Calculated properties

formula	symmetry	case	functional	remark	ΔE_sub [eV]
KTaN2	I-42d	C substituting for N, 1 in 16	BEEF-vdW	doubtful: it includes the strain energy of another functional's geometry	3.6